r2SCAN+U predicts that cubic NiO₂ (No. 205) has a bulk modulus B of 182 GPa. r2SCAN+rVV10 gives monoclinic Al₄AsSb₃Te₄Zn₄ (No. 6) a bulk modulus B of 56 GPa. r2SCAN gives WTe7O24 (P-1) a bulk modulus B of 112 GPa. r2SCAN gives Cs2PbGe (I41cd) a bulk modulus B of 12 GPa.